HSE06 predicts that the (110) surface of CdZnTe2 (space group I-42d) (6.7 Å film) has a calculated band-gap energy of 2.31 eV. HSE06 predicts that the (11-20) surface of Na3Cl2Br (space group P-6m2) (8.0 Å film) has a CBM depth below vacuum of 2.06 eV. PBE+D3(BJ) gives a neutral P monovacancy (3-fold site) in AlB$_3$N$_2$P$_2$ (space group No. 8) (32 atoms/cell) (remark: doubtful) a total spin moment per cell of 0.403 μB and a maximum site-projected spin moment of 0.018 μB. PBEsol gives OsCoSb$_4$ (110) (space group No. 10) (11.3 Å thick) an electronic DOS in a window of about ±0.2 eV centered on the Fermi energy of 0.546 states/eV per atom. LDA gives a 2D slab of ordered Hf$_{0.5}$Ti$_{0.5}$SSe (space group No. 6) (1 layer thick) (remark: doubtful) an electron work function of 5.63 eV. PBE gives MgCd$_2$O$_3$ (10-10) (space group No. 164) (5.6 Å thick) a CBM depth below vacuum of 4.85 eV. PET-OMAD-S (machine-learned potential) predicts that a neutral Se monovacancy (site 4 of 5) in Cd$_3$Zn$_3$SSe$_5$ (space group No. 156) (relative to the pure elements, supercell of 36 atoms) has an E$_{form}$ of 2.17 eV. BLYP gives Cd on the Sc site (site 1 of 2) in Sc$_2$In$_3$GaN$_6$ (space group No. 99) (1-in-8 replacement) a calculated gap between the highest occupied and lowest unoccupied levels of 0.000 eV. PET-OMat-S (machine-learned potential) gives RbAuC$_2$N$_2$ (space group No. 148) an enthalpy of formation of -0.19 eV/atom. PBEsol+U predicts that a 2D slab of ordered W$_{0.5}$Mo$_{0.5}$O$_2$ (space group No. 8) (3L) has a CBM depth below vacuum of 5.62 eV. When CuTlSe2 (I-42d) is measured, the formation enthalpy is -97.2 kJ/mol (298 K, EMF). PBE+D3(BJ) gives CuTlSe$_2$ (space group No. 122) (remark: doubtful: it includes the strain energy of another functional's geometry) an enthalpy of formation of -0.18 eV/atom. PET-OMat-S (machine-learned potential) gives Sn on the Al site in Co$_4$Ti$_3$Al (space group No. 229) (1-in-4 replacement) a substitution energy of 1.13 eV. optB88-vdW predicts that AuSn$_4$ (space group No. 15) has an electronic DOS in a window of about ±0.4 eV centered on the Fermi energy of 0.422 states/eV per atom. PET-OMAD-S (machine-learned potential) gives CaCdZn (010) (space group No. 46) (8.0 Å thick) a surface formation energy of 0.81 J/m2. PET-OMAD-S (machine-learned potential) predicts that GeCSi$_4$ (space group No. 2) has a V/N of 16.6 Å³ per atom. PBE gives In substituting for Pt (next to 6 Se) in Pt3S2Se4 (space group P-3m1) (1 in 12) an electronic DOS in a window of about ±0.4 eV centered on the Fermi energy of 0.194 states/eV per atom. WC predicts that L21 Co$_2$FeAl (remark: doubtful: the average over energy may be far from the value at the Fermi level itself, and can even change the other way) has a spin polarization near E$_F$ of -4.94 %. LDA predicts that a neutral Ni monovacancy in NiCu$_2$ (space group No. 71) (supercell size: 27 atoms, chemical potential limit: Cu-rich) (remark: doubtful: it includes the strain energy of another functional's geometry) has an E$_{form}$ of 1.42 eV. r2SCAN gives Nb on the Hf site in scheelite hafnium germanate (1-in-4 replacement) a total spin moment per cell of 1 μB and a maximum site-projected spin moment of 0.552 μB. r2SCAN predicts that the (11-20) surface of InAlO3 (space group R3c) (10.4 Å film) has an ionization energy of 6.83 eV. When HfN (Fm-3m) is measured, the band gap is 0 eV (a metal, no gap). PBEsol predicts that hafnium nitride (space group No. 187) has a calculated band-gap energy of 0.00 eV. PBE+D3(BJ) predicts that hafnium nitride chloride (space group No. 166) has a V/N of 16.8 Å³ per atom. PBE predicts that the neutral H interstitial in B20 nickel monosilicide (supercell size: 32 atoms, chemical potential limit: Si-rich) (remark: doubtful: it includes the strain energy of another functional's geometry) has an E$_{form}$ of 1.57 eV. PBE0@PBE predicts that B$_2$AlN$_3$ (100) (space group No. 119) (6.8 Å thick) has a calculated band-gap energy of 3.57 eV. LDA gives the (001) surface of wolframite-type ScTaO4 (space group P2/c) (10.1 Å film) a surface formation energy of 1.68 J/m2. HSE06@PBE predicts that lithium metagermanate (100) (space group No. 36) (9.7 Å thick) has an ionization energy of 7.49 eV. PBE gives the (001) surface of rock-salt NaF (space group Fm-3m) (4.5 Å film) an ionization energy of 6.76 eV. PBE gives PtCu$_3$ (111) (space group No. 221) (8.6 Å thick) a surface formation energy of 1.41 J/m2. PBEsol predicts that ordered Sn$_{0.25}$Si$_{0.75}$ (010) (space group No. 42) (19.2 Å layer with hydrogen surface passivation) has a film thickness t between the outermost non-hydrogen atom centers of 17.91 angstrom and a minimum interatomic distance excluding H atoms of 2.358 angstrom. PBE predicts that a neutral Ge monovacancy (next to 2 Ge, 1 Mo, 3 Si and 4 W) in ordered W$_{0.5}$Mo$_{0.5}$Ge$_{0.75}$Si$_{1.25}$ (space group No. 6) (relative to the pure elements, supercell of 24 atoms) (remark: doubtful: it includes the strain energy of another functional's geometry) has an E$_{form}$ of 1.61 eV. r2SCAN predicts that TiNbN$_2$ (001) (space group No. 141) (4.3 Å thick) has an electronic DOS in a window of about ±0.2 eV centered on the Fermi energy of 0.598 states/eV per atom. r2SCAN gives H$_4$NBr phase IV (110) (5.6 Å thick) a CBM depth below vacuum of 1.49 eV.